Calculated properties

| Crystal | Space group | System | Functional | Result |
|---|---|---|---|---|
| tetragonal Ag3Mg(100) surface | I4/mmm, #139 | film thickness 4.1 Å | DFT (PBEsol) | nearest-neighbor distance averaged over all atoms 2.818 Å; distance between the top and bottom atomic planes of the slab 2.167 Å; smallest interatomic separation 2.801 Å |
| rhombohedral ordered Hf0.5Zr0.5N | R-3m, #166 | - | DFT (PBEsol) | D(E) averaged from about 0.4 eV below to about 0.4 eV above E_F 0.317 states/eV per atom |